According to binary-encounter-Bethe (BEB) theory on G0W0 levels//ωB97X-D3(BJ), gaseous IrCp(C2H4) (name: (cyclopentadienyl)(ethylene)iridium) (remark: not checked against measurements) has a peak total electron-impact ionization cross section of 26.6 Å² and an electron energy at the peak of the ionization cross section of 68 eV.

According to binary-encounter-Bethe (BEB) theory on G0W0 levels//ωB97X-D3(BJ), gaseous Hf(NMe2)(OH) (name: (dimethylamido)(hydroxo)hafnium) (remark: not checked against measurements) has a peak total electron-impact ionization cross section of 16.7 Å² and an electron energy at the peak of the ionization cross section of 67 eV.

At the binary-encounter-Bethe (BEB) theory on G0W0 levels//ωB97X-D3(BJ) level, gaseous AlHEt (name: ethylhydridoaluminium) (remark: this method missed its lab check) shows a peak total electron-impact ionization cross section of 10.4 Å².

According to binary-encounter-Bethe (BEB) theory on G0W0 levels//ωB97X-D3(BJ), gaseous ScCp2H (name: bis(cyclopentadienyl)hydridoscandium) (remark: not checked against measurements) has a peak total electron-impact ionization cross section of 28.5 Å² and an electron energy at the peak of the ionization cross section of 70 eV.

At the binary-encounter-Bethe (BEB) theory on Hartree-Fock orbitals with an ωB97M-V threshold level, gaseous BH(PH3) (name: hydrido(phosphine)boron) (remark: this method missed its lab check) shows a peak total electron-impact ionization cross section of 7.51 Å².

According to binary-encounter-Bethe (BEB) theory on G0W0 levels//ωB97X-D3(BJ), gaseous HfCp2(NH2) (name: amidobis(cyclopentadienyl)hafnium) (remark: not checked against measurements) has a peak total electron-impact ionization cross section of 33.6 Å² and an electron energy at the peak of the ionization cross section of 68 eV.

At the binary-encounter-Bethe (BEB) theory on Hartree-Fock orbitals with an ωB97M-V threshold level, gaseous SbO(OH) (name: hydroxooxoantimony) (remark: this method missed its lab check) shows a peak total electron-impact ionization cross section of 7.13 Å².

According to binary-encounter-Bethe (BEB) theory on Hartree-Fock orbitals with an ωB97M-V threshold, gaseous WCl5(OSiMe3) (name: pentachloro(trimethylsiloxo)tungsten) (remark: not checked against measurements) has a peak total electron-impact ionization cross section of 31.4 Å² and an electron energy at the peak of the ionization cross section of 74 eV.

At the binary-encounter-Bethe (BEB) theory on G0W0 levels//ωB97X-D3(BJ) level, gaseous SnCl3(NSi2H6) (name: trichloro(disilylamido)tin) (remark: this method missed its lab check) shows a peak total electron-impact ionization cross section of 23.7 Å².

According to binary-encounter-Bethe (BEB) theory on G0W0 levels//ωB97X-D3(BJ), gaseous SeCl(OEt) (name: chloro(ethoxo)selenium) (remark: this method missed its lab check) has a peak total electron-impact ionization cross section of 15.0 Å².

According to binary-encounter-Bethe (BEB) theory on G0W0 levels//ωB97X-D3(BJ), gaseous SnH(NMe2) (name: (dimethylamido)hydridotin) (remark: this method missed its lab check) has a peak total electron-impact ionization cross section of 13.7 Å².

According to binary-encounter-Bethe (BEB) theory on Hartree-Fock orbitals with an ωB97M-V threshold, gaseous CBr2I2 (name: dibromodiiodomethane) (remark: this method missed its lab check) has a peak total electron-impact ionization cross section of 19.4 Å².

According to binary-encounter-Bethe (BEB) theory on G0W0 levels//ωB97X-D3(BJ), gaseous Ta(NtBu)F2 (name: (tert-butylimido)difluorotantalum) (remark: not checked against measurements) has a peak total electron-impact ionization cross section of 20.7 Å² and an electron energy at the peak of the ionization cross section of 80 eV.

According to binary-encounter-Bethe (BEB) theory on G0W0 levels//ωB97X-D3(BJ), gaseous SiMeI3 (name: triiodo(methyl)silane) (remark: this method missed its lab check) has a peak total electron-impact ionization cross section of 22.9 Å².

At the binary-encounter-Bethe (BEB) theory on G0W0 levels//ωB97X-D3(BJ) level, gaseous Sn(O)Me2 (name: dimethyloxotin) (remark: this method missed its lab check) shows a peak total electron-impact ionization cross section of 12.5 Å².

According to binary-encounter-Bethe (BEB) theory on G0W0 levels//ωB97X-D3(BJ), gaseous HOCl (name: hypochlorous acid) (remark: this method missed its lab check) has a peak total electron-impact ionization cross section of 5.31 Å².

At the binary-encounter-Bethe (BEB) theory on G0W0 levels//ωB97X-D3(BJ) level, gaseous InMe2(CH2tBu) (name: dimethyl(neopentyl)indium) (remark: this method missed its lab check) shows a peak total electron-impact ionization cross section of 26.4 Å².

At the binary-encounter-Bethe (BEB) theory on G0W0 levels//ωB97X-D3(BJ) level, gaseous ZrF4(SMe2) (name: (dimethyl sulfide)tetrafluorozirconium) (remark: not checked against measurements) shows a peak total electron-impact ionization cross section of 17.7 Å² and an electron energy at the peak of the ionization cross section of 92 eV.

At the binary-encounter-Bethe (BEB) theory on G0W0 levels//ωB97X-D3(BJ) level, gaseous Zn(OH) (name: hydroxozinc) (remark: this method missed its lab check) shows a peak total electron-impact ionization cross section of 5.49 Å².

According to binary-encounter-Bethe (BEB) theory on Hartree-Fock orbitals with an ωB97M-V threshold, gaseous In(Me-amd) (name: (N,N'-dimethylacetamidinato)indium) (remark: this method missed its lab check) has a peak total electron-impact ionization cross section of 18.9 Å².

According to binary-encounter-Bethe (BEB) theory on Hartree-Fock orbitals with an ωB97M-V threshold, gaseous MgCl(OEt) (name: chloro(ethoxo)magnesium) (remark: this method missed its lab check) has a peak total electron-impact ionization cross section of 13.0 Å².